Calculations on a Ti atom (bonded to 4 Cl, and to O of the surface) of intact adsorbed TiCl4 on bare (-111) surface of monoclinic ZrO<sub>2</sub> (at a coverage of 0.75/nm²) with PBEsol ΔSCF on r²SCAN+rVV10 geometries (remark: not checked against measurements; less sure, as electrons probably drifted into a level that the hole pulls down; less sure for a transition metal in a compound) yield a Ti 2p3/2 BE shift from Ti with 4 bonded Cl neighbors in TiCl<sub>4</sub> vapor of -1.75 eV.

Calculations on the homogeneous gas reaction in which RhCl(CO)<sub>2</sub> oxidatively adds GeH<sub>4</sub> to afford RhH(GeH<sub>3</sub>)Cl(CO)<sub>2</sub> with transition-state theory with Eckart tunneling on r²SCAN-D4//ωB97X-D3(BJ) (remark: the same calculation in ωB97M-V missed its lab check on rates; in ωB97M-V at 300 °C it's limited by collisions, so only an upper bound; overstated, as the saddle lies below the reactants; may be far slower at low pressure) yield a log10 of the high-pressure-limit rate constant (cm³ molecule⁻¹ s⁻¹) at 100 °C of -9.5, a log10 of the high-pressure-limit rate constant (cm³ molecule⁻¹ s⁻¹) at 200 °C of -9.5, a log10 of the high-pressure-limit rate constant (cm³ molecule⁻¹ s⁻¹) at 300 °C of -9.4 and a log10 of the high-pressure-limit rate constant (cm³ molecule⁻¹ s⁻¹) at 400 °C of -9.4.

With HISS, we obtain for Pd on Ti's site in rutile TiO2 in P42/mnm (net spin 2 μB at charge +2 and 1 μB at charge +1) (remark: the same atoms are lower as another defect; depends on the cell's size; the host also self-traps holes; from an extrapolated curve; such barriers missed their lab check, and real ones can be far lower) a ΔE<sub>b</sub> for hole capture, q = +1 (classical, from potential energy curves along the configuration coordinate) of 0.04 eV and a Marcus activation energy for hole capture by the defect in charge state +1 of 0.03 eV.

With PBEsol on HSE06 geometries, we obtain for a missing oxygen atom (V<sub>O</sub>) in zircon-type ZrSiO<sub>4</sub> (charge +1, spin 1/2, about Cs symmetry, nucleus: O with 1 Si at 1.66 Å and 2 Zr at 2.16 to 2.27 Å, 3.92 Å from the atom with the most spin) (remark: this charge is never the stable one) an a<sub>iso</sub>(¹⁷O) of -4.43 MHz, an anisotropic part b of the ¹⁷O hyperfine interaction (A∥ = a<sub>iso</sub> + 2b) of -1.30 MHz and a Voronoi atomic spin population ρ of 0.030 electrons.

With LC-ωPBE-D3(BJ)/SMD//B3LYP-D4 with no outer waters, we obtain for the aqueous conversion of [Cu(C6H15NO3)(H2O)]²⁺ (trigonal bipyramidal, doublet, ligand bound by 3 alcohol OH and 1 amine N, protonated at coordinated alcohol O ×3) to [Cu(C6H15NO3)(H2O)2]²⁺ (octahedral, doublet, ligand bound by 3 alcohol OH and 1 amine N, protonated at coordinated alcohol O ×3) (balanced by liquid water; ligand, in any protonation state: triethanolamine) (remark: not checked against measurements; a structure keeps a stray imaginary mode) a ΔG° at 25 °C of 7.1 kJ/mol.

Calculations on the reaction Al(CH3CH(CH2)CH3)F* → Al(CH3CH(CH2)CH3)* + F* on Al-terminated Ni2Al3(10-11) with r²SCAN+rVV10//rev-vdW-DF2 (remark: the same calculation in rev-vdW-DF2 missed its lab check) yield an activation barrier relative to the adsorbed reactant of 0.54 eV.

With r²SCAN-D4/SMD//B3LYP-D4, we obtain for the NbO(OH)₂-NHNbO(OH)₂ + OH⁻ reaction in water (Nb–N cleavage, cluster model of an oxidized Nb nitride surface) (3 extra explicit H2O, [etchant] = 1 M, hydrolysis pathway) (remark: this method missed its lab check; the metal has fewer neighbors than in many solids, so may react far more easily than its film; the metal may hold too few waters; ωB97M-V's barriers on metals are below measured ones; forms with a further bridge, which can be much lower, were left out) a Gibbs energy of activation at 25 °C taken as the largest increase from the reactants or any preceding minimum of 25.4 kJ/mol and a log10(k<sub>Eyring</sub>/s⁻¹) per bond at 25 °C with 1 mol/L etchant of 8.3.

Calculations on interstitial O near the interface of SiO2 on the polar faces of 4H-SiC (7.2 Å into the 4H-SiC from interface 1, the Si face, (0001), of 4H-SiC against SiO2, bonded to 1 C + 2 Si at charge +2, bonded to 4 Si at charge -2) with TASK (remark: one site in one model; shallow levels aren't counted) yield a most stable defect charge state at the valence-band edge of 4H-SiC of 0.00 e and a lowest-formation-energy charge state at the 4H-SiC conduction band minimum of -2 e.